Computed values

Co3Ni in Pm-3m, 1.5 GPa
functional: DFT-HSE06
lowest optical phonon at the zone centre (negative if imaginary): 194.7 cm⁻¹

ScInY2N4 in C2/m
functional: DFT-r2SCAN
lowest optical phonon at the zone centre (negative if imaginary): 112.0 cm⁻¹
mean lattice thermal conductivity at 300 K: 9.942 W/(m K)
mean lattice thermal conductivity at 300 K with a single isotope of each element: 9.947 W/(m K)

Sc2HfP2 in Immm
functional: DFT-PBEsol
lowest optical phonon at the zone centre (negative if imaginary): 61.02 cm⁻¹

VRh3 in Pm-3m, uniaxial strain ε = +2.4% along [001]
functional: DFT-PBEsol
lowest optical phonon at the zone centre (negative if imaginary): 107.3 cm⁻¹